compound & symmetry & functional & result \\
\hline
La$_{2}$Cu$_{2}$O$_{2}$TeS & P4mm & DFT-r2SCAN & incompressibility 81 GPa \\
Sr2ZnIn & Fm-3m & DFT-r2SCAN & lightness in the CIE L*a*b* color space 82; CIE 1976 a* coordinate -1; CIELAB yellow-blue coordinate b* -6; metric chroma C*$_{ab}$ 6 \\